FeRuBi2O6 [R3] | DFT-PBEsol (remark: not the ground state) | lattice constant a 5.614 Å | lattice constant c 13.30 Å | density 9.205 g/cm³ | mean distance to the nearest neighbour 2.067 Å
ZrHfN2 [P-6m2], -2.25% strain applied along the [1-100] axis | DFT-PBEsol | lattice constant a 3.094 Å | lattice constant c 5.436 Å | density 10.82 g/cm³ | mean distance to the nearest neighbour 2.226 Å | shortest distance from N to its first shell of neighbours 2.218 Å | longest distance from N to its first shell of neighbours 2.279 Å
Zn2Cd4S3Se3 [P3m1], +1.5% biaxial strain parallel to (0001) | DFT-PBE | lattice constant a 4.230 Å | lattice constant c 20.41 Å | density 4.797 g/cm³ | mean distance to the nearest neighbour 2.534 Å | shortest distance from S to its first shell of neighbours 2.359 Å | longest distance from S to its first shell of neighbours 2.583 Å
Co4Mn3Lu2C3 [P6/mmm] | DFT-PBE | lattice constant a 4.979 Å | lattice constant c 12.61 Å